Simulation summary

r²SCAN predicts that monoclinic CuAgF4 [C2/c] has a VB1–VB2 splitting of 0.00 eV.
r²SCAN gives rhombohedral ZnPd2La [R-3m] a resistivity–mean free path product along the worst axis of 22.8 ×10⁻¹⁶ Ω m².